Computed values

crystal & symmetry & functional & formation energy [eV/atom] \\
\hline
TlScF6 & R-3 & r²SCAN+rVV10 & -3.13 \\
BaSr₁₁Cu₁₂Sc₁₂Se₃₆ & Imm2 & r²SCAN & -1.70 \\
ScInS₂ & P6₃/mmc & r²SCAN & -1.51 \\
Sr₁₆Y₇Bi₈SiO₄₈ & P1̄ & r²SCANh & -2.60 \\